| formula | space group | system | method | remark | E$_f$ [eV per atom] |
|---|---|---|---|---|---|
| Sc2Pt2Pd2ZnCd | P-4m2 | 1 + 1 superlattice | MACE-MPA-0 (machine-learned potential) | - | -0.86 |
| Pb5 S6 Sn1 | P4/mmm | - | HSE | - | -0.53 |
| Co1 Mn1 N2 | P$\bar{4}$m2 | m/n superlattice, m = 1, n = 1 | RPA@r2SCAN | - | 0.03 |
| Al4 La1 Sc1 | F$\bar{4}$3m | m/n superlattice, m = 1, n = 1 | r²SCAN | - | -0.48 |
| Bi1 Cd1 Sb1 Zn2 | P$\bar{3}$m1 | m/n superlattice, m = 2, n = 2 | HSE | doubtful: it includes the strain energy of another functional's geometry | 0.02 |
| Ge1 Na4 O6 Si1 | Cm | m/n superlattice, m = 2, n = 2 | HSE | - | -2.17 |
| Ag1 Au1 Hf1 Hg1 Li2 | Pm | m/n superlattice, m = 1, n = 1 | TM | doubtful: it includes the strain energy of another functional's geometry | -0.12 |
| Nb6GeSb | Pm-3 | 1 + 1 superlattice | HSE | - | -0.40 |